Calculated properties

Calculations on PtPdSi2 (Pmn21) with MACE-MPA-0 (machine-learned potential) yield a lowest optical phonon at the zone centre (negative if imaginary) of 47.49 cm⁻¹.